Computed values

cubic cobalt monosilicide (100)/cubic TiIr3(100) junction
functional: r²SCAN+rVV10
ideal work of separation: 4.58 J/m2
shortest interfacial contact distance: 2.27 Å
contact potential: -0.48 eV

fcc silver(100)/tetragonal zinc gallium telluride (100) junction
functional: r²SCAN+rVV10
remark: this method failed a lab check: work of separation
ideal work of separation: 0.82 J/m2

rhombohedral thallium(I) oxide (0001)/cubic rubidium sulfide (111) junction
functional: r²SCAN+rVV10
ideal work of separation: 0.20 J/m2
shortest interfacial contact distance: 3.58 Å
potential step due to the interface dipole: 1.17 eV

δ-Ni2Si(001)/cubic ytterbium(100) junction
functional: r²SCAN+rVV10
ideal work of separation: 3.11 J/m2
shortest interfacial contact distance: 2.73 Å

rock-salt protactinium nitride (111)/trigonal InSiTe3(0001) junction
functional: r²SCAN+rVV10
remark: this method failed a lab check: work of separation
ideal work of separation: 2.06 J/m2

AlB2-type ThNi2(10-11)/rock-salt holmium arsenide (100) junction
functional: r²SCAN+rVV10
ideal work of separation: 1.76 J/m2
shortest interfacial contact distance: 2.39 Å
contact potential: -0.64 eV

cubic yttrium oxide (110)/monoclinic zirconium trisulfide (001) junction
functional: r²SCAN+rVV10
ideal work of separation: 0.49 J/m2
shortest interfacial contact distance: 3.00 Å
potential step due to the interface dipole: -0.15 eV

hcp thallium(0001)/hexagonal aluminum diboride (0001) junction
functional: r²SCAN+rVV10
ideal work of separation: 1.50 J/m2
shortest interfacial contact distance: 2.56 Å
contact potential: -2.43 eV

Pnma Ru4Si3(001) on Pmmn Cu3Al(001)
functional: r²SCAN+rVV10
ideal work of separation: 4.04 J/m2
shortest interfacial contact distance: 2.39 Å
contact potential: 0.06 eV

hexagonal cobalt(10-10)/hexagonal manganese telluride (10-12) junction
functional: r²SCAN+rVV10
remark: this method failed a lab check: work of separation
ideal work of separation: 1.92 J/m2

iridium(001) on a rock salt-structured potassium chloride (110) substrate
functional: r²SCAN+rVV10
remark: this method failed a lab check: a work of adhesion's change between two substrates
ideal work of separation: 0.65 J/m2
adhesion work (no more than twice the surface energy of the metal): 0.65 J/m2
equilibrium wetting angle θeq: 145 deg

hexagonal niobium nitride (10-10)/monoclinic magnesium metagermanate (110) junction
functional: r²SCAN+rVV10
remark: this method failed a lab check: work of separation
ideal work of separation: 0.75 J/m2

tetragonal Zr3GeO8(001)/orthorhombic GeAsSe(001) junction
functional: r²SCAN+rVV10
ideal work of separation: 0.48 J/m2
shortest interfacial contact distance: 3.04 Å
potential step due to the interface dipole: 0.76 eV

monoclinic Nb2Se(001)/hexagonal LaCu2(10-11) junction
functional: r²SCAN+rVV10
ideal work of separation: 1.68 J/m2
shortest interfacial contact distance: 2.44 Å
contact potential: 0.36 eV

orthorhombic antimony selenide (100)/tin selenide (010) (Cmcm) junction
functional: r²SCAN+rVV10
ideal work of separation: 0.30 J/m2
shortest interfacial contact distance: 3.18 Å
potential step due to the interface dipole: 0.01 eV

tetragonal Mo3B2(110)/rhombohedral titanium(III) oxide (11-20) junction
functional: r²SCAN+rVV10
ideal work of separation: 2.69 J/m2
shortest interfacial contact distance: 1.96 Å
contact potential: 1.05 eV